First-principles data

crystal; space group; case; functional; remark; result
dimagnesium silicate; Cmc21, No. 36; -; AFQMC on cohesion (against r2SCAN); -; AFQMC correction to the cohesive energy -0.03 eV/atom
GeWTe3; P-1; -; r2SCAN+rVV10; -; "ρ 7.66 g/cm³; formation energy with respect to competing phases 10 meV atom⁻¹; E_coh 4.08 eV/atom; D(EF) 0.07 per eV per atom"
NbAsS5; P-1; -; r2SCAN+rVV10; -; V/N 22.8 Å³ per atom
CoN2; Pa-3; -; GGA-PBEsol; -; ΔEf 0.11 eV/atom
CuRuO3; R-3m, No. 166; -; r2SCAN+U; -; "ρ 5.82 g/cm³; formation energy with respect to competing phases 328 meV atom⁻¹; D(EF) 0.11 per eV per atom"
LiTa12O12; P4/mmm, No. 123; plane: (0 0 1), along: 1 0 0; GGA-PBEsol; -; "ideal shear strength 31.3 GPa; shear strain at peak stress 30 %"
TiMn2Rh; P4/mmm, No. 123; -; r²SCAN; the magnetic order is undecided; total magnetic moment per atom 0.57 μB/atom
PdSc2O4; Immm, No. 71; -; r²SCAN; -; computed energy band gap 0.88 eV
TaPd2Se4; Pmc21, No. 26; -; r2SCAN+rVV10; -; V/N 21.4 Å³ per atom
AcBiOF4; P3m1, No. 156; -; r²SCAN; -; "ρ 7.71 g/cm³; formation energy with respect to competing phases 170 meV atom⁻¹; E_coh 5.02 eV/atom"
Mn3Al2SiO10(OH)2; P2/m, No. 10; -; r2SCAN+rVV10; -; ΔEf -2.36 eV/atom
LiRuO3; R3c, No. 161; -; r²SCAN; -; V/N 9.6 Å³ per atom